Task: estimate the SevenNet-l3i5 (machine-learned potential) result for Ba₂TiPbO₆ (P4/mmm).
Answer: shear modulus (Hill average) 76.54 GPa, Young's modulus (Hill average) 189.3 GPa, elastic constant C11 223.8 GPa, elastic constant C12 71.22 GPa, elastic constant C13 65.65 GPa and elastic constant C33 225.6 GPa

Q: What does PBE give for BaNCTeCl (P2₁/m)?
A: The shear modulus (Hill average) is 8.31 GPa, the Young's modulus (Hill average) is 21.15 GPa, the Poisson's ratio (Hill average) is 0.273, the longitudinal speed of sound in a polycrystal is 2.643 km/s and the transverse speed of sound in a polycrystal is 1.477 km/s.

Q: What does MACE-MPA-0 (machine-learned potential) give for ZnCo2Se4 (Fd-3m)?
A: The shear modulus (Hill average) is 38.23 GPa, the Young's modulus (Hill average) is 100.1 GPa, the elastic constant C11 is 128.8 GPa, the elastic constant C12 is 66.33 GPa, the elastic constant C44 is 43.77 GPa and the Poisson's ratio (Hill average) is 0.309.

Task: estimate the GFN1-xTB (tight binding) result for AlB₃N₂P₂ (R3m).
Answer: shear modulus (Hill average) 95.53 GPa, Young's modulus (Hill average) 242.1 GPa, elastic constant C11 292.6 GPa, elastic constant C12 133.5 GPa, elastic constant C13 84.17 GPa and elastic constant C33 371.1 GPa

Task: estimate the PET-OMat-S (machine-learned potential) result for Co₂PtRuSi₄ (Pm).
Answer: shear modulus (Hill average) 93.29 GPa and Young's modulus (Hill average) 240.1 GPa

Task: estimate the PET-OMat-S (machine-learned potential) result for GaAl₆As₅Sb₂ (R3m).
Answer: shear modulus (Hill average) 35.05 GPa, Young's modulus (Hill average) 87.69 GPa, elastic constant C11 108.8 GPa, elastic constant C12 34.15 GPa, elastic constant C13 29.65 GPa and elastic constant C33 124.0 GPa

Task: estimate the GFN1-xTB (tight binding) result for Bi₃Te₂Se (P3m1).
Answer: shear modulus (Hill average) 17.77 GPa, Young's modulus (Hill average) 48.77 GPa, elastic constant C11 88.52 GPa, elastic constant C12 49.85 GPa, elastic constant C13 55.52 GPa and elastic constant C33 76.00 GPa

Task: estimate the PBE result for GeSn₃O₈ (P4̄m2).
Answer: shear modulus (Hill average) 50.73 GPa, Young's modulus (Hill average) 136.1 GPa, Poisson's ratio (Hill average) 0.342, longitudinal speed of sound in a polycrystal 6.055 km/s and transverse speed of sound in a polycrystal 2.969 km/s

Task: estimate the MACE-MPA-0 (machine-learned potential) result for sperrylite (PtAs₂).
Answer: shear modulus (Hill average) 71.36 GPa, Young's modulus (Hill average) 183.2 GPa, elastic constant C11 261.7 GPa, elastic constant C12 81.17 GPa, elastic constant C44 60.94 GPa and Poisson's ratio (Hill average) 0.284

Task: estimate the PET-MAD-S 1.6 (machine-learned potential) result for Li₂BiSbF₁₂ (P1̄).
Answer: shear modulus (Hill average) 19.74 GPa, Young's modulus (Hill average) 44.39 GPa, Poisson's ratio (Hill average) 0.124, longitudinal speed of sound in a polycrystal 3.165 km/s, transverse speed of sound in a polycrystal 2.073 km/s and elastic Debye temperature 288.1 K

Q: What does SevenNet-l3i5 (machine-learned potential) give for HfNb₂N₃ (C2/m)?
A: The shear modulus (Hill average) is 87.18 GPa, the Young's modulus (Hill average) is 235.5 GPa, the Poisson's ratio (Hill average) is 0.351, the longitudinal speed of sound in a polycrystal is 6.172 km/s, the transverse speed of sound in a polycrystal is 2.959 km/s and the elastic Debye temperature is 441.5 K.

Q: What does PBEsol give for rock-salt MgSe (Fm-3m)?
A: The shear modulus (Hill average) is 44.66 GPa, the Young's modulus (Hill average) is 109.2 GPa, the elastic constant C11 is 128.4 GPa, the elastic constant C12 is 33.96 GPa and the elastic constant C44 is 43.04 GPa.

Q: What does PET-OMAD-S (machine-learned potential) give for Al₃NPAs (P3m1)?
A: The shear modulus (Hill average) is 36.09 GPa, the Young's modulus (Hill average) is 95.60 GPa, the elastic constant C11 is 127.6 GPa, the elastic constant C12 is 66.44 GPa, the elastic constant C13 is 58.46 GPa and the elastic constant C33 is 208.4 GPa.

Q: What does PET-OMat-S (machine-learned potential) give for Cd₆S₃Se₂Te (Cm)?
A: The shear modulus (Hill average) is 15.72 GPa and the Young's modulus (Hill average) is 42.36 GPa.

Task: estimate the MACE-MPA-0 (machine-learned potential) result for HfZrNO (R3m).
Answer: shear modulus (Hill average) 70.24 GPa, Young's modulus (Hill average) 190.3 GPa, elastic constant C11 310.7 GPa, elastic constant C12 171.3 GPa, elastic constant C13 165.8 GPa and elastic constant C33 342.5 GPa

Q: What does PBEsol give for NaGaTe₂ (I4/mcm) (constrained to the NaInTe₂ lattice)?
A: The shear modulus (Hill average) is 5.16 GPa, the Young's modulus (Hill average) is 14.01 GPa, the elastic constant C11 is 21.61 GPa, the elastic constant C12 is 20.94 GPa and the elastic constant C13 is 1.48 GPa.